Calculated properties

1. HfO$_{2}$ (amorphous), reaction Hf-O + NH3 → Hf-NH2 + H-O of one molecule with one Hf-O bond, one scissile bond of 3.55 Å picked for a low-energy TS, attacked Hf centre bearing 6 O, departing O bearing 3 Hf at 85°, 95° and 126° to the scissile bond: transition-state theory on r2SCAN+rVV10 (remark: not checked against measurements; a learned potential made the glass; other bonds change too; the search is unsure in glasses with a metal; the attacked bond doesn't fully break; no tunnelling or back reaction) log10 of the rate constant in s⁻¹ from the pre-reaction complex at 400 °C 11.1, log10 of the rate constant in s⁻¹ from the pre-reaction complex at 900 °C 12.1
2. hawleyite (cadmium sulfide), point defect $\mathrm{O_{i}}$: G0W0 from r2SCAN + r2SCAN relaxation energies (remark: a lower state may be missing; not converged with the cell's size; not checked against measurements) (0/+) donor level above the valence band 0.79 eV
3. bare Ru(0001), C atom (in C3H7Cl2Si; bonded to 3 H and C) of reacted Si(nPr)Cl3 (split into C3H7Cl2Si (on Ru) and Cl (on Ru)), coverage 0.99 per nm²: r2SCAN ΔSCF on r2SCAN+rVV10 geometries (remark: not checked against measurements; other products may be lower) initial-state part of the C 1s shift (relative to C bonded to 3 H and C in gaseous Si(nPr)Cl3, after adding the adsorbate-free surface's work function) 0.38 eV
4. adsorbate-free Cu (111) facet, I atom (in H2ISi; bonded to Si, and to 3 Cu of the surface) of reacted SiH2I2 (split into H2ISi (on Cu) and I (on Cu)), surface coverage 1.14 nm⁻²: r2SCAN on r2SCAN+rVV10 geometries (remark: other products may be lower) Bader charge on I in the ground state -0.32 e, net Bader charge of the core-ionized iodine atom, core-hole charge included 0.03 e, ΔN$_{Bader}$ of the adsorbate (core-hole state minus ground state, overestimates charge transfer) 0.78
5. amorphous InGaZnO4 with 6.9 OH per nm², surface Ga atom (bonded to 4 O, and to Cl of the adsorbate; 1.0 Å below the adsorbate-free surface's top heavy atom) beside the adsorbed product of the step O-H* + TiCl4 → O-TiCl3* + HCl, coverage 0.86 per nm²: PBEsol ΔSCF on r2SCAN+rVV10 geometries (remark: its lab check passed, but had no case like this; one small patch, and a learned potential made the glass; the surface is metastable, as it has a lower form; the product may have lower forms) binding energy offset of the gallium 2p3/2 photoemission peak from the substrate's own peak 0.56 eV
6. reaction RhH(PF3)4(g) + SiH4(g) → RhSi(s) + 4 PF3(g) + 5/2 H2(g): r2SCAN+rVV10//rev-vdW-DF2 (remark: this method missed its lab check, putting depositions too far uphill) reaction energy (electronic) 0.91 eV, thermodynamic driving force as ΔG of reaction at 200 °C, each gas at 1 bar -2.42 eV, thermodynamic driving force as ΔG of reaction at 300 °C, each gas at 1 bar -3.04 eV, thermodynamic driving force as ΔG of reaction at 400 °C, each gas at 1 bar -3.66 eV
7. Cu$_{2}$O(100) with a bridging OH density of 5.6 nm⁻², as a model of the native oxide on Cu, reaction HfCl4 → HfCl3* + Cl* at a full inhibitor layer of aniline (bound by aniline + OH* → C6H6N* + H2O; 4.2 per nm²), less one molecule per cell,, 1.43 nm² supercell, gas pressure 10 Pa: transition-state theory on HSE06-D3(BJ)//r2SCAN+rVV10 (remark: not checked against measurements; a lower path may exist; from a constrained structure, not a true saddle; the top may be a constrained point on the way into the layer; with estimated vibrations) Arrhenius E$_{a}$ of the reaction from the adsorbed state at 250 °C 0.72 eV, common logarithm of the forward reaction rate coefficient (per second, from the adsorbed state) at 250 °C 6.5, log10(k_−1/s⁻¹) for the reverse step at 250 °C 0.2, log10(forward TOF / s⁻¹) at 250 °C, without the back reaction 4.1
8. Al$_{2}$Ca in No. 227, point defect $\mathrm{V_{Ca}}$: LAK + defect scattering theory (remark: not checked against measurements) specific residual resistivity (dilute limit) 5.07 μΩ cm per at.%
9. amorphous SiO$_{2}$ surface with an OH density of 4.1 nm⁻², reaction O-H* + InMe3 → O-InMe2* + CH4 (InMe3 = trimethylindium) at a full inhibitor layer of (dimethylamino)trimethylsilane (bound by SiMe3(NMe2) + H* → SiC3H9* + C2H7N; 2.8 per nm²), 1.45 nm² supercell, gas pressure 10 Pa: transition-state theory on optB88-vdW//r2SCAN+rVV10 (remark: not checked against measurements; one patch of a glass that a learned potential made; the slab has a lower form; with estimated vibrations) log10 of net reaction events per site per second at 150 °C, disregarding competing reactions -10.4, log10 of net reaction events per site per second at 250 °C, disregarding competing reactions -9.0, log10 of net reaction events per site per second at 350 °C, disregarding competing reactions -8.0
10. MoO$_{2}$Br$_{2}$ adsorbed on the Si-terminated (112) surface of tetragonal MoSi$_{2}$: rev-vdW-DF2 (remark: this method missed its lab check on binding energies; some starts fell apart, so it may be short-lived) harmonic free energy of adsorption at 10 Pa and 200 °C -1.61 eV, harmonic free energy of adsorption at 10 Pa and 300 °C -1.32 eV, harmonic free energy of adsorption at 10 Pa and 400 °C -1.04 eV
11. amorphous In-Ga mixed oxide with a molar In-to-Ga ratio of 1:1, O atom (bonded to 1 In and 2 Ga at 1.83 to 2.10 Å), defect-free, melt-quenched sample 1: r2SCAN with semicore states (remark: such values missed their lab check; a learned potential made the glass) ¹⁷O NMR quadrupolar coupling parameter C_Q 3.35 MHz
12. pristine RuAl (110) facet, C atom (bonded to 3 H and N; one of 6 alike) of intact adsorbed SiH(NMe2)3, surface coverage 1.00 nm⁻²: r2SCAN ΔSCF on r2SCAN+rVV10 geometries (remark: its lab check passed, but had no case like this; at best metastable, as a reacted form is lower; the hole is probably overscreened in this small cell) C 1s binding energy (referenced to the Fermi level, calibrated to one measured line) 286.03 eV
13. amorphous indium gallium zinc oxide with an atomic ratio of In:Ga:Zn = 2:1:2, O atom (bonded to 3 In; 3.37 Å from the defect) at an O vacancy (charge 0; the missing O was bonded to 3 In and 1 Ga; nearest metals Ga at 1.8 Å, In at 2.0 Å, In at 2.4 Å, In at 2.5 Å and Ga at 3.5 Å): r2SCAN (remark: such values missed their lab check; a learned potential made the glass) ¹⁷O NMR quadrupolar coupling parameter C_Q 5.76 MHz, quadrupolar asymmetry parameter η$_{Q}$ 0.16
14. bimolecular gas-phase abstraction step H + SnCl$_{2}$ → SnCl + HCl: PW6B95-D3(BJ)//ωB97X-D3(BJ) (remark: the same calculation in ωB97M-V missed its lab check on activation energies) ΔH‡ (298 K, doublet path, vs. separated reactants) -16.5 kJ mol⁻¹
15. O-site vacancy in 2:1 In:Zn amorphous oxide (cation atomic ratio), 168-atom supercell, sample 2: HSE06 + transition-state theory with r2SCAN prefactors (remark: a learned potential made the glass; not checked against measurements) activation energy of diffusion for the defect in the +2 charge state, 100–400 °C 1.02 eV, log₁₀(D₀ / cm² s⁻¹) for charge state +2, 100–400 °C -1.3
16. reaction Rh(C2H4)2(Cp)* → Rh(C2H4)(Cp)* + C2H4* on Rh(111) precovered with 5.7 NH per nm², periodic surface cell of 1.57 square nanometres: harmonic transition-state theory on RPBE//rev-vdW-DF2 (remark: may be too fast, as any rise to the separated fragments isn't counted; the reactant is unbound in this method, so this means little) lg(k$_{fwd}$/s⁻¹) at 200 °C -0.9, lg(k$_{fwd}$/s⁻¹) at 300 °C 1.9, lg(k$_{fwd}$/s⁻¹) at 400 °C 3.8